Simulation summary

According to HSE06, Ca4 F6 O2 (space group #194) has a calculated least direct gap of 6.44 eV. At the r2SCAN level, ordered NaW0.5Mo0.5O3 (space group #225) shows a width of the clear window above the lowest plasmon of 1.42 eV, a width of the hyperbolic range of photon energy of 0.00 eV, a chroma C* of 82, a lightness L* of 65, a redness a* of 24 and a yellowness b* of 78. At the r²SCAN+rVV10 level, Ge2 Te3 Tl1 (space group #162) shows a density of 6.11 g/cm³, an energy above competing phases of 45 meV/atom, a cohesive energy of 3.11 eV/atom and a states at Fermi level of 0.04 per eV per atom. At the r²SCAN+rVV10 level, Cs2In2TeS3 (space group C2/c) shows an energy of formation of -1.13 eV per atom. At the PBEsol level, LiNbGa2 intermetallic (space group #123) shows a bulk modulus of 112 GPa. According to r2SCAN, Al2 Li1 Nb1 O10 Ti2 (space group #38) has a bulk modulus of 152 GPa. According to DD-r²SCANH, O5 P1 V1 (space group #85) has a calculated band gap of 4.43 eV. According to r²SCAN+rVV10, a (1 1 4)-oriented surface of AgInSnSe4 (silver indium tin selenide) (space group #82) has a surface energy of 0.63 J/m². At the r2SCAN level, LiTiO2 (lithium titanium oxide) (space group #26) shows an energy of formation of -2.84 eV per atom. According to r2SCAN, As3 Cu1 Ge1 Si3 (space group #8) has a density of 4.45 g/cm³, a cohesive energy of 3.83 eV/atom and a states at Fermi level of 0.009 per eV per atom. At the r2SCAN level, RaCu (space group P63/mmc) shows a density of 6.30 g/cm³, a cohesive energy of 2.65 eV/atom and a states at Fermi level of 0.427 per eV per atom. At the Boltzmann equation in PET-MAD, on a structure that the potential relaxed and DFT didn't level, B1 Cl1 Mg2 N2 (space group #187) (temperature: 300) shows a mean lattice thermal conductivity at 300 K by the Boltzmann equation in a learned potential of 11.15 W/(m K), a lattice thermal conductivity in its best direction at 300 K by the Boltzmann equation in a learned potential of 13.21 W/(m K), a lattice thermal conductivity in its worst direction at 300 K by the Boltzmann equation in a learned potential of 7.04 W/(m K), a ratio of the best direction's lattice thermal conductivity to the worst's at 300 K by the Boltzmann equation in a learned potential of 1.88, a mean lattice thermal conductivity with one isotope of each element at 300 K by the Boltzmann equation in a learned potential of 11.78 W/(m K) and a mean width of the phonons, as a share of their frequency, at 300 K by the Boltzmann equation in a learned potential of 1.25 %. According to r²SCAN+rVV10, Zr5SnTe2 (zirconium tin telluride) (space group #140) has a net moment of 0.00 μB per atom. At the r2SCAN level, As1 Ge1 Li1 Mg1 Mn2 (space group #99) shows a density of 4.60 g/cm³, an energy above competing phases of 50 meV/atom, a cohesive energy of 3.24 eV/atom and a states at Fermi level of 0.17 per eV per atom. According to r2SCAN, a (0 1 0)-oriented surface of Cd1 Mg2 Sb6 Sr3 Zn3 (space group #10) has a surface energy of 0.52 J/m². In the lab, CdTe (F-43m) shows a band gap of 1.44 eV (β, 300 K) and a density of 5.85 g/cm³ (cubic). According to HSE06+D3, zinc-blende CdTe (space group #216) has a calculated least direct gap of 1.69 eV, a density of 5.96 g/cm³ and an energy above competing phases of -250 meV/atom. At the r2SCAN level, a (22-43)-oriented surface of Zr5Ti3Tc intermetallic (space group #146) shows a surface energy of 1.84 J/m². According to r²SCAN+U, Cs2MnSnO4 (space group Pca21) has a largest atomic moment of 4.03 μB, a magnetisation of 0.00 T and a lead of parallel spins over the best other order of -3 meV per magnetic atom. At the Boltzmann equation in PET-MAD, on a structure that the potential relaxed and DFT didn't level, K2CuInP2 (space group Ibam) (temperature: 300) shows a mean width of the phonons, as a share of their frequency, at 300 K by the Boltzmann equation in a learned potential of 16.81 %. At the r2SCAN level, TaMn2 (space group Fd-3m) shows a density of 11.68 g/cm³, an energy above competing phases of 42 meV/atom, a cohesive energy of 4.86 eV/atom and a states at Fermi level of 0.87 per eV per atom. According to r²SCAN+rVV10, Ga6 S22 Te6 W11 (space group #174) has a density of 6.69 g/cm³, an energy above competing phases of 93 meV/atom and a cohesive energy of 4.97 eV/atom. At the r2SCAN level, the (010) surface of BaSrW2O2N4 (space group Pc) shows a surface energy of 1.20 J/m². According to r2SCAN, Ir1 P1 Si1 (space group #31) has an energy of formation of -0.64 eV per atom. According to HSE06, As4 K6 Mg3 S14 (space group #199) has a volume of 27.8 Å³ per atom.